Computed values

crystal & case & method & remark & result \\
\hline
gas-phase dissociative ionization e⁻ + HfCp(NMe2)3 → HfCp(NMe2)2⁺ + NMe2 + 2 e⁻ & - & PBE0-D3(BJ)//ωB97X-D3(BJ) & not checked against measurements & reaction threshold energy from thermochemistry at 0 K 8.95 eV \\
gas-phase dissociation SnH2(iPr) → SnH2 + iPr & - & ωB97M-V//ωB97X-D3(BJ) & not checked against measurements & BDE(0 K) 1.39 eV \\
gas-phase ion-pair formation e⁻ + SiH2(NsBu2) → SiH2⁻ + NsBu2⁺ (rearranged) + e⁻ & - & r2SCAN-D4//ωB97X-D3(BJ) & not checked against measurements & reaction threshold energy from thermochemistry at 0 K 6.24 eV \\
bare Mo(110) vs. a-SiO$_{2}$ (4.1 OH/nm²) & initial uptake of trimethylgallium after the inhibitor aniline (100 Pa; a layer with a one-molecule gap in each cell wherever it stays), precursor pressure of 10 Pa & transition-state theory on rev-vdW-DF2//r2SCAN+rVV10 (no better than guessing on published processes) & this method missed its lab check on sticking probabilities; first steps on ideal surfaces, not a film's selectivity; one patch of a glass that a learned potential made; the limits are for a further step that takes 1 s or no time; the slab has a lower form; this approach missed its lab check on selectivity; uptake on Mo(110) may be too high & lower limit of log10 of the uptake-rate ratio Mo(110)/SiO$_{2}$ at 350 °C 1.2; upper end of the range of log10(rate on Mo(110) / rate on SiO$_{2}$) for uptake at 350 °C 2.6 \\
gas-phase reaction LaCp3(thf) → LaCp3 + THF & thf: tetrahydrofuran & PBE0-D3(BJ) & - & interatomic distance from lanthanum to the oxygen atom of the leaving ligand in the reactant 2.631 angstrom; total Wiberg-Mayer bond order to the leaving ligand 0.26; relaxed force constant (1/compliance constant) of the scissile bond 49 N/m; Bader fragment charge of the leaving ligand before dissociation 0.02 e; electronic bond dissociation energy without fragment relaxation 86 kJ mol⁻¹ \\
amorphous SiO$_{2}$ film surface with an areal OH density of 4.1/nm² & reaction O-H* + Hf(NEtMe)4 → O-Hf(NEtMe)3* + HNEtMe (Hf(NEtMe)4 = tetrakis(ethylmethylamido)hafnium) at a full inhibitor layer of trimethoxy(propyl)silane (bound by Si(nPr)(OMe)3 + H* → SiC5H13O2* + CH4O; 2.8 per nm²), less one molecule per cell,, surface cell area 1.45 nm², p = 10 Pa & transition-state theory on optB88-vdW//r2SCAN+rVV10 & not checked against measurements; crowded by its periodic images; from a constrained structure, not a true saddle; one patch of a glass that a learned potential made; the slab has a lower form; with estimated vibrations & log10 of the net rate per site in s⁻¹ at 150 °C, ignoring competing reactions 4.1; log10 of the net rate per site in s⁻¹ at 250 °C, ignoring competing reactions 4.0; log10 of the net rate per site in s⁻¹ at 350 °C, ignoring competing reactions 2.9 \\
second intermediate in the aqueous cleavage of the Si-O bond of Si(OH)3-OSiH3 (a cluster model of SiO2) by water (helped by HF) & 3 further explicit waters, etchant at 1 mol/L, associative path; at this point: adduct & B3LYP-D4/C-PCM & - & Si-O bond distance (bond to the leaving group) 1.754 angstrom \\
freestanding InSe monolayer with one Se atom replaced by CH & - & r2SCAN+rVV10 & a lower bound, as the guest's own compounds aren't counted; not checked against measurements & ΔH$_{f}$ of the neutral defect, In-rich, C referenced to graphite and H to H$_{2}$ gas 2.44 eV; ΔH$_{f}$ of the neutral defect, Se-rich, C referenced to graphite and H to H$_{2}$ gas 3.64 eV \\